Calculated properties

With PBEsol, we obtain for monoclinic NaLi2Y3S6 (space group No. 12) a compression modulus of 50 GPa.
With r²SCAN, we obtain for tetragonal Mg4CoSTe4 (space group No. 82) (remark: doubtful) a direction-averaged hole mass mh (harmonic mean) of 0.565 m_e.
Calculations on cubic Sr2BiTaO6 (space group No. 225) with WC yield a calculated band-gap energy of 2.2 eV.
Calculations on orthorhombic Mn3AlB4 (space group No. 47) (+2% biaxial strain in the (001) plane) with LDA yield an elastic strain energy of 10.23 meV/atom and a direction-averaged in-plane stress σip (positive for tension) of 10.06 GPa.
With r²SCAN, we obtain for tetragonal HfTiPd2Ge4 (space group No. 99) (on the lattice of HfTiNi2Ge4) a C33 of 263.2 GPa, a C44 of 96.45 GPa, a Poisson's ratio (Hill) of 0.297, a polycrystalline longitudinal sound velocity of 5.474 km/s, a vt (polycrystal) of 2.940 km/s and a θD^el of 395.1 K.
With vdW-DF2, we obtain for VSb3S8 (space group R-3m) (on the lattice of VSb3Se8) a density of states N(E) averaged over approximately EF ± 0.4 eV of 0.575 states/eV per atom, a spin polarisation near the Fermi level of 1.39 % and a largest local magnetic moment (spin contribution) of 0.323 Bohr magnetons.
Calculations on trigonal MgSnBr6 (space group No. 149) with r²SCAN yield a me* of 0.26 m_e.
Calculations on tetragonal ScPd6Sb (space group No. 123) with LAK yield a density of states N(E) averaged over approximately EF ± 0.2 eV of 0.354 states/eV per atom.
With HLE17, we obtain for cubic Cs6TaNbPo8 (space group No. 215) a me* of 1.28 m_e.
Calculations on tetragonal La2Pd4Ga3Si (space group No. 115) with PBEsol yield a lowest ω_opt(Γ) (< 0 if imaginary) of 57.39 cm-1.
With LDA, we obtain for rhombohedral Al4Zr2C5 (space group No. 166) (+1.5% uniaxial strain along [1-100], other dimensions held) a calculated band-gap energy of 0.0 eV.
With PET-MAD-S 1.6 (machine-learned potential), we obtain for antiperovskite Li3SeH an average volume per atom of 12 Å³ per atom.
Calculations on triclinic Fe3As2O8 (space group No. 2) with PBEsol yield an average volume per atom of 12 Å³ per atom.
Calculations on trigonal W2TiMoS8 (space group No. 156) with HSE06 (remark: doubtful: so small a gap may close between the k-points) yield a calculated band-gap energy of 0.1 eV.
With SevenNet-0 (machine-learned potential), we obtain for AlIn2Ga2N5 (space group Immm) a lowest ω_opt(Γ) (< 0 if imaginary) of -272.1 cm-1.
With SG4, we obtain for orthorhombic LaY2ScP4 (space group No. 65) (remark: doubtful: it includes the strain energy of another functional's geometry) a ΔE vs. P2/m order of -33.57 meV/atom.